First-principles data

## rhombohedral Al5Mo [No. 167]
PBEsol + defect scattering theory results
remark: not checked against measurements; this defect holds the excess only below a site fraction of about 8e-06 at 400 °C; may not be converged with the cell's size
residual resistivity per at.% of excess Mo, dilute limit, with Al vacancies on the 18e Al site: 67.8 μΩ-cm

## cubic Mo3Al [No. 223]
PBEsol + defect scattering theory results
remark: not checked against measurements
Δρ_0 per at.% excess Mo, Mo_Al antisite-compensated, dilute limit: 41.9 μΩ-cm
Δρ_0 per at.% excess Al, Al_Mo antisite-compensated, dilute limit: 34.4 μΩ-cm